DFT results

| Formula | Symmetry | Theory | Result | experiment |
|---|---|---|---|---|
| Li(NH3)Cl | P21, monoclinic | r2SCAN+rVV10 | computed smallest direct gap 5.61 eV | - |
| DySiS3 | R-3, rhombohedral | r2SCAN+rVV10 | E_form -1.49 eV per atom | - |
| EuPdH3 | Pm-3m, cubic | r2SCAN meta-GGA | incompressibility 95 GPa | - |
| La2Hf2Ta2N5 | R-3m | r2SCAN meta-GGA | ρ 11.54 g/cm³; energy above the convex hull of competing phases 43 meV per atom; E_coh per atom 7.03 eV per atom; DOS at E_F 0.29 per eV per atom | - |
| Li3SbS4 | P-43m | r2SCAN meta-GGA | cell volume per atom 21.7 A^3/atom | - |
| Rb4Fe4O7F2 | P321, trigonal | r2SCAN meta-GGA | E_form -1.98 eV per atom | - |
| PbO | Cmcm, orthorhombic | r2SCAN meta-GGA | ρ 7.49 g/cm³; E_coh per atom 4.06 eV per atom | PbO (phase not stated): density = 9.53 g/cm³, cohesive energy = 662 kJ/mol (heats of formation) |
| Ni2InOF5 | I41md, tetragonal | r2SCAN+U | net magnetic moment μ 0.00 μ_B/atom | - |
| Na2AgI4 | C2/m, monoclinic | r2SCAN meta-GGA | E_form -0.89 eV per atom | - |
| BaCu2O3 | Fddd, orthorhombic | r2SCAN meta-GGA | E_form -1.46 eV per atom | - |
| Pr2Mo2O7 | I41/a | r2SCAN+U | current spin polarization along the optimal direction 0.0 %; maximum altermagnetic spin splitting 0.00 eV; average altermagnetic spin splitting 0.000 eV; stabilization energy of the best altermagnetic state over the best non-altermagnetic state -42.1 meV per magnetic atom | - |
| SiH2S | C2/m, monoclinic | r2SCAN+rVV10 | net magnetic moment μ 0.00 μ_B/atom | - |
| AgAuF6 | R-3m, rhombohedral | r2SCAN meta-GGA | computed VBM–CBM gap 1.28 eV | - |
| BaV3S6I2 | P321, trigonal | r2SCAN meta-GGA | E_form -1.27 eV per atom | - |
| HfTi2Ni9 | R3m, rhombohedral | r2SCAN meta-GGA | ρ 9.41 g/cm³; energy above the convex hull of competing phases 15 meV per atom; E_coh per atom 5.26 eV per atom; DOS at E_F 0.26 per eV per atom | - |
| ReRuSiP | Pmc21, orthorhombic | r2SCAN meta-GGA | ρ 10.58 g/cm³; E_coh per atom 5.92 eV per atom; DOS at E_F 0.534 per eV per atom | - |
| Tl2CdHfO4 | P2/m, monoclinic | HSE06+D3 | net magnetic moment μ 0.00 μ_B/atom | - |
| HgCr2O4 | Fd-3m, cubic | PBEsol+DMFT at 600 K, paramagnetic | largest DMFT instantaneous local moment m_inst along the spin quantisation axis 3.07 μ_B; DMFT long-time local moment along one axis in the paramagnetic state, maximum over sites 2.9 μ_B; PM-phase electronic gap within DMFT 1.8 eV | - |
| IrSi3BAs4 | P1, triclinic | DFT-LDA | ρ 6.40 g/cm³ | - |
| RbBiO2 | C2/c, monoclinic | r2SCAN+U | ρ 6.34 g/cm³ | - |
| BaNiPdP2 | P4/nmm, tetragonal | r2SCAN meta-GGA | incompressibility 75 GPa | - |
| ordered Rb0.5K0.5MnAs | P4mm, tetragonal | r2SCAN meta-GGA | net magnetic moment μ 0.00 μ_B/atom | - |
| ScPaF8 | P422 | r2SCAN+rVV10 | computed smallest direct gap 4.59 eV | - |
| Cs2VS3 | Cmcm, orthorhombic | r2SCAN+rVV10 | cell volume per atom 29.9 A^3/atom | - |
| BaMgCo4O7 | Imm2, orthorhombic | r2SCAN+U | ρ 5.19 g/cm³; energy above the convex hull of competing phases 62 meV per atom | - |
| YZnGe | P63/mmc, hexagonal | r2SCAN meta-GGA | net magnetic moment μ 0.00 μ_B/atom | - |
| ScNiSi2 | Cmcm, orthorhombic | DFT (PBE) | cell volume per atom 15.0 A^3/atom | - |
| LaYSc2O6 | Pmc21, orthorhombic | DFT (PBE) | cell volume per atom 13.0 A^3/atom | - |
| YCo4Ga | Cmmm, orthorhombic | r2SCAN meta-GGA | cell volume per atom 14.5 A^3/atom | - |
| ordered Hf2Ta0.5Nb1.5O9 | P1, triclinic | r2SCAN+rVV10 | E_form -3.39 eV per atom | - |
| AgAlSnS4 | Imma, orthorhombic | r2SCAN meta-GGA | cell volume per atom 20.6 A^3/atom | - |
| Mg2FeWO6 | R3, rhombohedral | DFT (PBE) | maximum local magnetic moment 3.38 μ_B; spontaneous magnetization 0.00 T; lowest energy among non-FM spin configurations, referenced to FM -6 meV per magnetic atom | - |